crystal  space group  case  method  remark  result
amorphous In-Ga mixed oxide with a molar In-to-Ga ratio of 1:5  -  O atom (bonded to 3 Ga; 2.69 Å from the defect) at interstitial H (charge -1; as H on metal; nearest metals Ga at 1.6 Å, Ga at 2.3 Å, Ga at 2.4 Å, Ga at 2.9 Å and In at 3.2 Å)  LAK on r2SCAN geometries  such values missed their lab check; a learned potential made the glass; usually not the lowest form at this charge  NQCC C_Q for ¹⁷O 6.28 MHz
reaction SiH2Cl2* → SiHCl2* + H* on Si-terminated C54-TiSi2(111) precovered with 3.9 (Cp) per nm²  -  slab area 1.82 × 10⁻¹⁴ cm² per cell  harmonic transition-state theory on r2SCAN+rVV10//rev-vdW-DF2  the same calculation in rev-vdW-DF2 missed its lab check on clean surfaces' barriers; the layer has a lower arrangement that the search missed; the barrier may be too high, as the path starts above the reactants' lowest state; the surface itself rearranges; the layer rearranges into a higher form than its reference, and a lower one may exist; the saddle is mainly another motion than the bond's breaking  log10 of the forward rate constant in s⁻¹ at 200 °C -0.2; log10 of the forward rate constant in s⁻¹ at 300 °C 1.8; log10 of the forward rate constant in s⁻¹ at 400 °C 3.1; log10(reaction probability per collision from the gas) at 300 °C, site blocking by the layer ignored -11.2
zircon-type ZrSiO4  -  F-N pair (FO–NO), charge 0, atom: F with 1 Si at 1.71 Å and 2 Zr at 2.24 to 2.59 Å, part of the defect  r2SCAN ΔSCF  such values missed their lab check, which had only other elements  F 1s XPS chemical shift vs. F on the O site (q = +1) -0.86 eV; initial-state component of the F 1s XPS chemical shift, referenced to fluorine substituting for oxygen in the +1 charge state -0.73 eV; core-hole screening contribution to the F 1s binding-energy shift with respect to substitutional F_O with charge +1 -0.13 eV
cubic GaAs  F-43m  Se_As at the As core of the 90° Shockley partial dislocation, Burgers vector 1/6⟨112⟩, line along ⟨110⟩, glide plane (111), core structure: glide set, with the double-period reconstruction, one defect per 16.0 Å of line  HSE06 on r2SCAN geometries  not checked against measurements  stable q (core site, EF − EV = Eg/2) -1 e; most stable charge state in the bulk with the Fermi level at mid-gap 1 e
HCOOH adsorbed at the bare (10-10) facet of GaN  -  1.01 intact molecules per nm²  ωB97M-V//r2SCAN+rVV10  not checked against measurements; at best metastable, as a reacted form is lower in r2SCAN+rVV10  energy of adsorption, negative when adsorption is favorable -1.86 eV
α-cristobalite SiO2(101) with 4.9 single silanols per nm²  -  reaction O-WF3(OH)2* + H2O → O-WF2(OH)3* + HF (co-reactant's ligand exchange; following O-H* + WF6 → O-WF5* + HF and then O-WF5* + H2O → O-WF4(OH)* + HF and then O-WF4(OH)* + H2O → O-WF3(OH)2* + HF; the grafted W is bonded to one O of the surface), 1.63 nm² cell  transition-state theory on RPBE//r2SCAN+rVV10  r2SCAN+rVV10 missed its lab check on barriers; a higher saddle may lie on the way  common logarithm of the reaction rate in s⁻¹ per open site under 1 Torr of reactant gas at 100 °C -8.1; common logarithm of the reaction rate in s⁻¹ per open site under 1 Torr of reactant gas at 200 °C -6.1; common logarithm of the reaction rate in s⁻¹ per open site under 1 Torr of reactant gas at 300 °C -4.8; common logarithm of the reaction rate in s⁻¹ per open site under 1 Torr of reactant gas at 400 °C -3.9; log10 of the rate constant (s⁻¹) for reaction from the adsorbed state at 100 °C -3.0; log10 of the rate constant (s⁻¹) for reaction from the adsorbed state at 200 °C 0.2
InAs(110) clean surface  -  reaction H2S → SH* + H* (dissociative adsorption), slab model with a 1.57 nm² lateral cell  transition-state theory on ωB97M-V//r2SCAN+rVV10  r2SCAN+rVV10 missed its lab check on barriers  common logarithm of the barrier-crossing frequency per free site, in s⁻¹, from the gas at 1 Torr and 100 °C -1.6; common logarithm of the barrier-crossing frequency per free site, in s⁻¹, from the gas at 1 Torr and 200 °C -0.9; common logarithm of the barrier-crossing frequency per free site, in s⁻¹, from the gas at 1 Torr and 300 °C -0.4; common logarithm of the barrier-crossing frequency per free site, in s⁻¹, from the gas at 1 Torr and 400 °C 0.0; log10 of the rate constant in s⁻¹ from the adsorbed state at 100 °C -0.1; log10 of the rate constant in s⁻¹ from the adsorbed state at 200 °C 2.5
MgAl2O4 spinel  Fd-3m  substitutional Ba impurity at the Al site (BaAl)  hybrid DFT (HSE06)  a lower state may be missing; a further charge may be stable; not checked against measurements  maximum stable charge state, q_max 2 e; lower limit of the stable charge states -1 e
homogeneous gas-phase protolytic reaction between TaH3Br2 and H2 producing TaH4Br and HBr  -  -  collision-limit rate theory on r2SCAN-D4//ωB97X-D3(BJ)  the same calculation in ωB97M-V missed its lab check on rates; no saddle was found, and the real rate may be far lower  log10 of the upper-bound bimolecular rate constant in cm³/(molecule·s) at 100 °C (high-pressure limit) -36.5; log10 of the upper-bound bimolecular rate constant in cm³/(molecule·s) at 200 °C (high-pressure limit) -30.4; log10 of the upper-bound bimolecular rate constant in cm³/(molecule·s) at 300 °C (high-pressure limit) -26.5; log10 of the upper-bound bimolecular rate constant in cm³/(molecule·s) at 400 °C (high-pressure limit) -23.7
polar orthorhombic (Pca21) HfO2 with Y on 3.12% of the cation sites and P on 3.12% of the cation sites  -  stress-free boundary conditions, one quasirandom Hf30YPO64 simulation cell, whole-cell polarization switching that swaps polar and spacer layers  DFT (r2SCAN)  not checked against measurements; another path to the same state is lower  polarization switching barrier 62.0 meV per formula unit
Zn_n (n = 4) on bare rutile-phase TiO2(110)  -  lowest-energy structure found, unreacted with the surface  r2SCAN+rVV10  this method missed its lab check; depends on the slab's thickness; the flat form isn't level  Eb/n relative to isolated adatoms (positive = attractive) 0.72 eV; energy to remove one atom from the cluster as an isolated adatom 0.71 eV; formation energy per atom with respect to bulk metal 0.58 eV; average binding energy per atom of the supported cluster, free-atom reference (positive = bound) 1.11 eV; energy cost of dividing into two surface-bound clusters with 2 and 2 atoms 0.82 eV
orthorhombic Ni2Si  Pnma  vacancy-assisted Ir migration, Ni sublattice, paired with V_Ni, lattice parameters b < a < c  DFT (r2SCAN)  -  QTAIM charge of Ir in the ground-state configuration -1.73 e; μ(Ir) in the lowest-energy state 0 Bohr magnetons; defect-induced volume change upon relaxation, lowest-energy state 1.4 Å³; shortest Ir-Si distance in the lowest-energy state 2.34 Å; shortest Ir-Ni distance in the lowest-energy state 2.63 Å
beta-Ga2O3  -  substitutional C impurity at the O site (CO), charge -1, spin 1/2, on the O site with 3 Ga at a mean 1.87 Å, about Cs symmetry, nucleus: Ga with 1 C at 1.87 Å and 3 O at 1.87 to 1.91 Å, 1.87 Å from the atom with the most spin, mean of 2 alike  hybrid DFT (HSE06)  the isotropic part lacks core polarization  ⁶⁹Ga principal hyperfine coupling constant (smallest in magnitude) -173 MHz; gallium-69 hyperfine parameter along the principal axis of second-strongest coupling -192 MHz; ⁶⁹Ga A-tensor eigenvalue of largest magnitude -197 MHz
cubic NbC  Fm-3m  Re interstitial migration  PBEsol on r2SCAN geometries  not checked against measurements; the ideal crystal is unstable in this method  activation energy for migration in three dimensions 0.70 eV; solution energy at the highest saddle point, relative to bulk Re 10.18 eV
hexagonal Pd2Si  P-62m  Fe2P structure, sheared on the (11-20) plane in the [0001] direction, all other stresses zero  DFT (r2SCAN)  not checked against measurements  shear strain (engineering) at peak stress 15.1 %
an isolated pair of neutral Lu atoms  -  lowest electronic state found, head-on collision, by centre-of-mass energy  scalar-relativistic MP2  not checked against measurements  minimum internuclear distance at a collision energy of 1 eV 2.181 Å; minimum internuclear distance at a collision energy of 100 eV 1.184 Å
free-standing (101) slab of tetragonal (P42/nmc) Hf0.5Zr0.5O2 with 5 cation layers  -  Miller indices referred to a 3.6 × 3.6 × 5.2 Å cell, alternating Hf and Zr planes, 4 HF adsorbed per 45 Å² cell on each surface  r2SCAN+rVV10  not checked against measurements; the bare film is only metastable; it may have no barrier to the lower form; sensitive to the arrangement of H; only metastable  ionization energy shift with respect to the bare film (referenced to the bulk band edge, average of both faces) -0.73 eV
F on O's site in amorphous In-Ga-Zn oxide (In:Ga:Zn = 1:4:1)  -  at an O site originally bonded to Ga at 1.83 Å, Ga at 1.92 Å, Ga at 2.15 Å  HSE06 (relaxed in HSE06)  a learned potential made the glass; not checked against measurements; one site in one model  Fermi level, counted upwards from the conduction band minimum, at which the ion takes two electrons and parts into a neutral O vacancy and a distant ion (charge +1) 0.24 eV
amorphous InGaZnO_x (In/Ga/Zn molar ratio 3/1/1)  -  Zn atom (neighbours O at 1.94, 2.00, 2.15 and 2.17 Å; H at 1.68 Å; nearest metal In at 2.88 Å; 1.45 Å from the defect) at an O vacancy holding one H (charge +1; as H on metal; the missing O was bonded to 2 In and 2 Zn; nearest metals Zn at 1.5 Å, In at 2.2 Å, In at 2.3 Å, Zn at 2.3 Å and Zn at 3.4 Å)  LAK ΔSCF on r2SCAN geometries  not checked against measurements; a learned potential made the glass; without the cell's charged background, about 0.2 eV higher per unit of positive charge  Zn 2p core-level binding energy shift relative to the Zn average in the defect-free film 0.02 eV
hexagonal Ti5Si3  P63/mcm  interstitial In atom (In_{i})  RPBE on r2SCAN geometries  not checked against measurements; it pushes an atom of Si off its site  solution energy of In relative to bulk In 1.87 eV
amorphous In-Zn mixed oxide with a molar In-to-Zn ratio of 1:3  -  Zn atom (bonded to 4 O at 1.89 to 2.08 Å) (the higher in coupling of 2 such), undefected host, quenched structure no. 6  LAK on r2SCAN geometries  such values missed their lab check; a learned potential made the glass; the sign means little, as η is near 1  ⁶⁷Zn NMR quadrupolar coupling parameter C_Q -18.4 MHz
Ga-substituted InSb (F-43m, 3.12% Ga occupancy on the In site, 4.5×10²⁰ cm⁻³)  -  without spin-orbit coupling, r2SCAN+rVV10 cell size and shape kept as before doping, periodically spaced neutral dopants  LAK on r2SCAN geometries  the same calculation in HSE06 missed its lab check  theoretical shift in bandgap energy from the undoped to the doped crystal (host-like band edges) -0.044 eV
Si dangling bond (backed by two N and one O) with an added SH near the Si4O5N2/Si(001) interface  -  in the amorphous Si4O5N2, 4.1 Å away from interface 1  hybrid DFT (HSE06)  one site in one model; shallow levels aren't counted; a lower structure may be missing  stable charge q for EV ≤ EF ≤ EC of Si 0.00 e
amorphous InGaZnO_x (In/Ga/Zn molar ratio 5/1/3)  -  Ga atom (bonded to 4 O at 1.82 to 1.89 Å), undefected host, quenched structure no. 6  LAK on r2SCAN geometries  such values missed their lab check; a learned potential made the glass  ⁷¹Ga quadrupolar coupling constant C_Q 20.9 MHz